| Crystal | Space group | Theory | Remark | Formation energy [eV/atom] |
|---|---|---|---|---|
| AlB7As8 | Pmm2, #25 | PBE+D3(BJ) | - | 0.49 |
| ordered Mg0.75Cd0.25O | Pm-3m, #221 | PBE | doubtful: it includes the strain energy of another functional's geometry | -2.14 |